Calculated properties

Ca2H3 (space group #164) by r²SCAN+rVV10 -> formation energy -0.56 eV atom⁻¹
Cu2SiSeS2 (space group Imm2) by r2SCAN -> formation energy -0.49 eV atom⁻¹
LaLiRb2F6 (space group #225) by r2SCAN -> theoretical density 4.25 g/cm³, E_hull (compound itself excluded from the hull) 88 meV atom⁻¹, E_coh per atom 4.75 eV atom⁻¹
Ag3KRb2As2 (space group #166) by r²SCAN+rVV10 -> net spin moment 0.00 μ_B/atom
KSbS2 (space group #14) by HSE06 with spin-orbit coupling -> minimum direct gap minus fundamental gap from HSE06 with spin-orbit coupling 0.00 eV, spin–orbit lowering of the HSE06 gap E_g 0.01 eV
NaPd2In (space group I4/mmm) by phonons alone in PBEsol, at 300 K -> electron mean free path at 300 K 29.8 nm
Heusler PbPd2Y by r2SCAN -> bulk modulus B_0 106 GPa
MoSi2-type PdZr2 by linear response in PBEsol -> dimensionless e-ph coupling constant 0.42